Calculated properties

| Crystal | Space group | Case | Theory | Remark | Result |
|---|---|---|---|---|---|
| Sc3CoAg2 intermetallic | Cmmm, orthorhombic | under biaxial strain of +1.2% in the (001) plane | hybrid DFT (HSE06) | - | electronic density of states near the Fermi level (within about 0.4 eV) 0.556 states/eV per atom; strain energy E_s 2.047 meV/atom; average of the two in-plane principal stresses (tension taken as positive) 1.463 GPa |
| AlGa5N5As | P3m1, trigonal | - | MS-PBEl | doubtful: the k-mesh, or the interpolation on it, may be too coarse | electronic density of states near the Fermi level (within about 0.4 eV) 0.087 states/eV per atom |